Computed values

hydroxylated m-ZrO<sub>2</sub>(-111) with 4.5 × 10¹⁴ bridging OH/cm², tetrakis(dimethylamido)hafnium adsorbed, 1.33 nm² supercell by transition-state theory on ωB97M-V//r2SCAN+rVV10 (remark: not checked against measurements; includes a rearrangement of the surface) → Arrhenius E<sub>des</sub> for intact molecular desorption at 250 °C 3.11 eV, log10 of the molecular desorption rate constant in s⁻¹ at 150 °C -11.8, log10 of the molecular desorption rate constant in s⁻¹ at 250 °C -4.7, log10 of the molecular desorption rate constant in s⁻¹ at 350 °C 0.1, log10 of the molecular desorption rate constant in s⁻¹ at 450 °C 3.5
(101)-oriented TiO<sub>2</sub>/SiO<sub>2</sub> superlattice in the rutile structure, 1 cation planes alternating with 3, P21 cell under zero external stress by DD-PBE0 on r2SCAN+rVV10 geometries (remark: not checked against measurements) → calculated E<sub>gap</sub> 3.60 eV
H_i near the SiO<sub>2</sub>/Si(001) interface in model 2, 7.3 Å from interface 1 into the Si, q = +1: bonded to 2 Si, q = -1: bonded to 1 Si by DFT (r2SCAN) (remark: one site in one model; a metastable level in HSE06; the same calculation in HSE06 missed its lab check) → E<sub>t</sub> − E<sub>v</sub> (+1/0), Si 0.64 eV
bond-switching model of amorphous SiO<sub>2</sub> at normal density, reaction Si-O + NH3 → Si-NH2 + H-O of one molecule with one Si-O bond, at the TS for cleavage of one typical Si–O bond (length 1.61 Å, Si–O–Si angle 132°, Si center bound to 4 O, departing O to 2 Si) by r2SCAN+rVV10 (remark: the glass is a bond-switching model; the attacked bond doesn't fully break) → ν<sub>imag</sub> (rest of the glass frozen) 103 1/cm, distance between the attacked Si and the leaving O 1.98 Å, d(Si–N) between the attacked atom and the N from the molecule 1.81 Å, distance between the attacking molecule's nitrogen and the transferring hydrogen 1.54 Å, internuclear distance r from the migrating H to the leaving-group O 1.05 Å